According to DFT (r2SCAN), amorphous Cu–Zr–Fe–P (34 at.% Cu, 23 at.% Zr, 21 at.% Fe and 22 at.% P) (remark: a learned potential made the glass; the density missed its lab check) has a mean coordination by solid-angle shells of 11.457 and a mean bond length by solid-angle shells of 2.703 Å.
At the r2SCAN+rVV10 level, CsRb2IrCl6 (Pmmn, no. 59) shows a field gradient Vzz (Ir) of 0.73 ×10²¹ V/m², a field gradient's asymmetry (Ir) of 0.03, a quadrupole coupling size (Ir) of 14.4 MHz and a highest NQR line (Ir) of 7.19 MHz.
At the r2SCAN+SOC level, TiCrGe (Pnma, no. 62) shows an orbital moments (spins along b, Cr) of -0.013 μB and an orbital moments (spins along c, Cr) of -0.014 μB.
At the r2SCAN shifted to the HSE06 gap+SOC level, BaPbOsO6 (P312) shows a direct absorption at 589 nm of 59 per μm.